Task: estimate the r²SCAN+U result for ScMoO4 in Pbcn, #60.
Answer: theoretical density 4.92 g/cc and energy relative to competing phases 37 meV atom⁻¹

Task: estimate the r²SCAN+rVV10 result for ordered In0.5Ga0.5Bi in I-42d, #122.
Answer: theoretical density 7.25 g/cc, energy relative to competing phases 6 meV atom⁻¹, cohesive energy E_c 2.71 eV/atom and density of states at the Fermi level 0.03 per eV per atom

Task: estimate the r²SCAN+rVV10 result for CrV2Te4 in Cm, #8.
Answer: theoretical density 6.47 g/cc, energy relative to competing phases 3 meV atom⁻¹, cohesive energy E_c 3.93 eV/atom and density of states at the Fermi level 0.33 per eV per atom

Task: estimate the vdW-DF-cx result for CaZn2Sb2 in P-3m1, #164.
Answer: theoretical density 5.52 g/cc, energy relative to competing phases -11 meV atom⁻¹ and density of states at the Fermi level 0.03 per eV per atom

Task: estimate the DFT-PBEsol result for Sr2Nb5O9 in P4/mmm, #123.
Answer: theoretical density 6.37 g/cc, energy relative to competing phases 41 meV atom⁻¹ and density of states at the Fermi level 0.17 per eV per atom

In the lab, Zr2S3 (phase not stated) shows a density of 4.29 g/cm³.
Task: estimate the DFT-r2SCAN result for Zr2S3 in Fddd, #70.
Answer: theoretical density 4.51 g/cc, energy relative to competing phases -8 meV atom⁻¹, cohesive energy E_c 5.91 eV/atom and density of states at the Fermi level 0.46 per eV per atom

Q: What does r²SCAN+rVV10 give for Sr2Bi2Te5 in P-3m1, #164?
A: The theoretical density is 6.32 g/cc, the energy relative to competing phases is 36 meV atom⁻¹ and the cohesive energy E_c is 3.41 eV/atom.

Task: estimate the DFT-r2SCAN result for MgCdSeS in Pca21.
Answer: theoretical density 4.02 g/cc, energy relative to competing phases 36 meV atom⁻¹ and cohesive energy E_c 3.25 eV/atom

Task: estimate the r²SCAN+rVV10 result for DySCl in P21/c, #14.
Answer: theoretical density 5.28 g/cc and energy relative to competing phases -1 meV atom⁻¹

Q: What does DFT-r2SCAN give for pyrochlore Cd2Sb2O7?
A: The theoretical density is 7.06 g/cc, the energy relative to competing phases is -56 meV atom⁻¹ and the cohesive energy E_c is 4.01 eV/atom.

Task: estimate the r²SCAN+U result for Mg4W2O9 in C2/c, #15.
Answer: theoretical density 6.30 g/cc and energy relative to competing phases 64 meV atom⁻¹

Q: What does DFT-r2SCAN give for Ba3IrO6 in C2/m, #12?
A: The theoretical density is 6.91 g/cc, the energy relative to competing phases is -8 meV atom⁻¹ and the cohesive energy E_c is 5.24 eV/atom.